Calculated properties

* Be8Cd7ZnSn16P32 (P-4, No. 81), (211) face: r2SCAN (remark: may be polar) specific surface energy 0.89 J/m²
* Sr2AuBi (Fm-3m, No. 225), (110) face: r2SCAN specific surface energy 0.54 J/m²
* BaAg3Zn2 (P6/mmm, No. 191), (11-20) face: r²SCAN+rVV10 specific surface energy 1.02 J/m²
* ThCr2Si2-type LaIr2Si2, (001) face: r2SCAN specific surface energy 1.40 J/m²
* Fe3GaAl (R-3m, No. 166), (02-21) face: r2SCAN (remark: perhaps lowered by a distortion) specific surface energy 1.75 J/m²
* Hf2Zr8MnSb5 (I422, No. 97), (110) face: r2SCAN specific surface energy 1.45 J/m²
* NbGaGe (Fdd2), (110) surface: r²SCAN+rVV10 specific surface energy 1.92 J/m²
* W3Re (Fm-3m), (331) surface: r2SCAN specific surface energy 3.60 J/m²
* Mn5SiB2 (I4/mcm, No. 140), (213) face: r2SCAN specific surface energy 2.31 J/m²
* TiMo7 (P4/mmm, No. 123), (101) face: r2SCAN specific surface energy 3.21 J/m²
* Pb2InI5 (I4/mcm, No. 140), (101) face: r²SCAN+rVV10 specific surface energy 0.23 J/m²
* Ga2GeSe (P-4m2, No. 115), (112) face: r²SCAN+rVV10 specific surface energy 0.73 J/m²
* Fe4Al3Si (I4/mmm, No. 139), (112) face: r2SCAN specific surface energy 1.87 J/m²
* AgCuAl2S4 (I-42m, No. 121), (001) face: r2SCAN specific surface energy 0.62 J/m²
* V6Si5 (Ibam, No. 72), (011) face: PBEsol specific surface energy 2.53 J/m²
* AsN9 (P21/c), (110) surface: r²SCAN+rVV10 specific surface energy 0.15 J/m²
* Ba3Pt4As4 (Immm, No. 71), (114) face: r2SCAN specific surface energy 0.67 J/m²
* Ga2Ge2O7 (C2/c, No. 15), (11-1) face: r2SCAN specific surface energy 0.90 J/m²
* Co2Al9 (P2_1/c, No. 14), (011) face, no spin: r2SCAN specific surface energy 1.52 J/m²
* kesterite CZTSe (I-4, No. 82), (213) face: r²SCAN+rVV10 specific surface energy 0.61 J/m²
* HfZr3 (P6_3/mmc, No. 194), (21-31) face: r2SCAN specific surface energy 1.93 J/m²
* zinc sulfate (I-4, No. 82), (100) face: r2SCAN specific surface energy 0.46 J/m²
* Na2Ca2(CO3)3 (Amm2, No. 38), (011) face: r²SCAN+rVV10 specific surface energy 0.68 J/m²
* RbAlTe2 (I4/mcm), (301) surface: r²SCAN+rVV10 specific surface energy 0.37 J/m²
* HfIrCu (Cmcm), (011) surface: r2SCAN specific surface energy 1.98 J/m²
* Zr2Sn (I4/mcm, No. 140), (111) face: r²SCAN+rVV10 specific surface energy 1.82 J/m²
* Pd5HgSb (P4/mmm), (201) surface: r2SCAN specific surface energy 1.27 J/m²
* SrB4Se7 (Pmn2_1, No. 31), (011) face: r2SCAN (remark: may be polar) specific surface energy 0.46 J/m²
* TcRu3 (P6_3/mmc, No. 194), (10-12) face: r2SCAN specific surface energy 3.23 J/m²
* MnAl12 (Im-3, No. 204), (110) face: r2SCAN specific surface energy 1.28 J/m²
* InPaO4 (I4_1/amd, No. 141), (111) face: r2SCAN (remark: perhaps lowered by a distortion) specific surface energy 1.00 J/m²
* Ti4NiAl11 (P4mm, No. 99), (113) face: r2SCAN specific surface energy 1.59 J/m²